DFT results

| Compound | Space group | System | Theory | Volume [Å³ per atom] |
|---|---|---|---|---|
| O6 Pb2 Sn1 Zr1 | P4/mmm | under an applied pressure of 8 GPa | LDA | 13.0 |